Computed values

WSi2 (space group I4/mmm), B trapped at a vacancy of Si, B next to 5 Si and 5 W, including the vacancy's formation, B taken from α-rhombohedral B, removed Si referred to the pure element; DFT (r2SCAN) (remark: not checked against measurements; vacancy energies converge slowly with the cell's size in this crystal); heat of solution without zero-point correction 1.45 eV
CoSi (space group P213), interstitial C, lowest-energy site, C referenced to CH4 with H2 as by-product; PBEsol on rescaled r2SCAN geometries (remark: not checked against measurements); heat of solution without zero-point correction 5.48 eV; solution energy including r2SCAN zero-point energy 4.95 eV
NbN (space group P-6m2), Al substituting for N, chemical potentials bounded by the elemental phases or spontaneous vacancy formation, competing compounds not considered; DFT (r2SCAN) (remark: not checked against measurements); Al impurity formation energy in the Nb-rich limit, referenced to bulk Al 6.44 eV; Al impurity formation energy in the N-rich limit, referenced to bulk Al 9.10 eV
additional Rb atom in F-doped silica glass (SiOF) with 7% F, in charge state +1, E_F = (E_VBM + E_CBM)/2, averaged over the most favourable site per cell; PBEsol on r2SCAN geometries (remark: not checked against measurements; the glass is a bond-switching model); solution energy with bulk rubidium as the reference state -2.39 eV; solution energy relative to a free Rb atom -3.22 eV
NiAl (space group Pm-3m), Zr substituting for Ni; DFT (r2SCAN) (remark: not checked against measurements); solution energy of Zr relative to bulk Zr and bulk Ni 3.09 eV
interstitial Sb in p-OSG (SiCOH), CH3/Si = 2/3, in charge state +1, E_F = (E_VBM + E_CBM)/2, averaged over the most favourable site per cell; DD-PBE0 on r2SCAN geometries (remark: not checked against measurements; the glass is a bond-switching model); solution energy relative to a free Sb atom -0.19 eV
W2C (space group P-31m), hydrogen trapped by the carbon vacancy, energetically preferred C site, H adjacent to 6 W, includes forming the vacancy, H2 gas as the hydrogen source, removed atom going to pure carbon; DFT (r2SCAN) (remark: not checked against measurements); heat of solution without zero-point correction 0.20 eV; ZPE-corrected solution energy 0.21 eV
CuAl2 (space group I4/mcm), Rh on Al's site, rich limits set by the pure elements or spontaneous vacancies, ignoring other compounds; DFT (r2SCAN) (remark: not checked against measurements); Rh impurity formation energy in the Cu-rich limit, referenced to bulk Rh -0.98 eV; Rh impurity formation energy in the Al-rich limit, referenced to bulk Rh -0.74 eV
Ti (space group P63/mmc), bound vacancy–fluorine pair, F adjacent to 5 Ti, relative to the vacancy-free host and F2 gas; PBEsol on rescaled r2SCAN geometries (remark: not checked against measurements); heat of solution without zero-point correction -1.98 eV; solution energy including r2SCAN zero-point energy -1.95 eV
RuAl (space group Pm-3m), Mn substituting for Al, chemical potentials bounded by the elemental phases or spontaneous vacancy formation, competing compounds not considered; PBEsol on r2SCAN geometries (remark: not checked against measurements); Mn impurity formation energy in the Ru-rich limit, referenced to bulk Mn -0.15 eV; Mn impurity formation energy in the Al-rich limit, referenced to bulk Mn 1.10 eV
porous carbon-doped oxide (SiCOH) with a methyl-to-silicon ratio of 2:3 (Si27C18O45H54 supercell), one Ar atom, energetically preferred site in one glass model, centered 2.91 Å from the nearest atom of the unperturbed network, closest approach Ar–H at 3.00 Å; PBE0-D3(BJ) on r2SCAN+rVV10 geometries (remark: not checked against measurements; the glass is a bond-switching model); E_sol (vs. free gas, < 0 if bound) -0.20 eV
NiSi (space group Pnma), Pt substituting for Si; DFT (r2SCAN) (remark: not checked against measurements; may not be converged with the cell's size); solution energy of Pt relative to bulk Pt and bulk Si 1.22 eV
amorphous Si4O5N2 network, one CO2 molecule, energetically preferred site in one glass model, centered 2.87 Å from the nearest atom of the unperturbed network, closest approach C–O at 2.86 Å; PBE0-D3(BJ) on r2SCAN+rVV10 geometries (remark: not checked against measurements; a learned potential made the glass; for the intact gas, which may also react with the glass); E_sol (vs. free gas, < 0 if bound) -0.45 eV
Pb interstitial in a-Al2O3, in charge state +4, E_F = (E_VBM + E_CBM)/2, averaged over the most favourable site per cell; DD-PBE0 on r2SCAN geometries (remark: not checked against measurements; a learned potential made the glass); solution energy relative to a free Pb atom 2.85 eV
amorphous SiO2 network, one CO molecule, energetically preferred site in one glass model, centered 3.05 Å from the nearest atom of the unperturbed network, closest approach C–O at 2.99 Å; PBE0-D3(BJ) on r2SCAN+rVV10 geometries (remark: not checked against measurements; a learned potential made the glass); E_sol (vs. free gas, < 0 if bound) -0.26 eV
TiSi2 (space group Cmcm), fluorine trapped by the silicon vacancy, energetically preferred Si site, F adjacent to 3 Ti and 3 Si, includes forming the vacancy, F2 gas as the fluorine source, removed atom going to pure silicon; PBEsol on rescaled r2SCAN geometries (remark: not checked against measurements); heat of solution without zero-point correction -0.77 eV; solution energy including r2SCAN zero-point energy -0.74 eV